Simulation summary

Crystal	Case	Theory	Remark	Result
an adlayer of atomic O on Al/Ir-terminated IrAl(110)	1.02 nm² cell	rev-vdW-DF2	not checked against measurements	mean formation energy per adsorbate at 1.0 per nm², against O₂(g) -2.80 eV; mean formation energy per adsorbate at 3.9 per nm², against O₂(g) -3.05 eV; mean formation energy per adsorbate at 5.9 per nm², against O₂(g) -3.02 eV; mean formation energy per adsorbate at 7.8 per nm², against O₂(g) -3.01 eV
overlayer of NH species on the ScSi(010) slab terminated by both Sc and Si atoms (bulk axes c < a < b)	A = 1.16 nm²	RPBE//rev-vdW-DF2	not checked against measurements; the surface itself rearranges; at best metastable in rev-vdW-DF2; may be far too high, as forms that rebuild the surface were set aside	average formation energy per adsorbate with respect to NH₃ and H₂ gases, 13.8 adsorbates/nm² 0.15 eV
adlayer of CHC on Si-terminated PtSi(011) (axes b < a < c)	A = 1.58 nm²	optB88-vdW//rev-vdW-DF2	not checked against measurements; the surface itself rearranges; at best metastable in rev-vdW-DF2; a forced packing, past saturation	average formation energy per adsorbate with respect to CH₄ and H₂ gases, 11.4 adsorbates/nm² 4.31 eV
N(CH₃)₂ adsorbed on Mo(111)	A = 1.2 nm²	rev-vdW-DF2	-	mean energy of formation per adspecies at a surface density of 5.8 nm⁻², relative to CH₄(g), NH₃(g) and H₂(g) 1.06 eV
an adlayer of atomic N on Si-terminated ZrSi2(021) (axes c < a < b)	0.92 nm² cell	RPBE//rev-vdW-DF2	not checked against measurements; the surface itself rearranges; lies above a mixture of thinner and denser layers in rev-vdW-DF2	mean formation energy per adsorbate at 6.6 per nm², against N₂(g) -0.53 eV; mean formation energy per adsorbate at 8.7 per nm², against N₂(g) -0.49 eV; mean formation energy per adsorbate at 10.9 per nm², against N₂(g) -0.55 eV; mean formation energy per adsorbate at 16.4 per nm², against N₂(g) -0.54 eV
adlayer of atomic Ni on Ni-terminated δ-Ni2Si(100) (axes b < a < c)	A = 1.05 nm²	rev-vdW-DF2	not checked against measurements	E_form per adsorbate (mean, 1.0 nm⁻², μ_Ni = bulk Ni) 0.06 eV; E_form per adsorbate (mean, 22.9 nm⁻², μ_Ni = bulk Ni) 0.17 eV
an adlayer of atomic N on N-terminated ε-TaN(10-11)	1.12 nm² cell	rev-vdW-DF2	not checked against measurements; lies above a mixture of thinner and denser layers in rev-vdW-DF2	mean formation energy per adsorbate at 5.4 per nm², against N₂(g) -0.78 eV
an adlayer of atomic C on Ni/Si-terminated NiSi(010) (axes b < a < c)	1.16 nm² cell	r²SCAN+rVV10//rev-vdW-DF2	not checked against measurements	average formation energy per adsorbate with respect to CH₄ and H₂ gases, 0.9 adsorbates/nm² 1.84 eV; average formation energy per adsorbate with respect to CH₄ and H₂ gases, 3.5 adsorbates/nm² 1.87 eV; average formation energy per adsorbate with respect to CH₄ and H₂ gases, 5.2 adsorbates/nm² 2.13 eV; average formation energy per adsorbate with respect to CH₄ and H₂ gases, 6.9 adsorbates/nm² 2.25 eV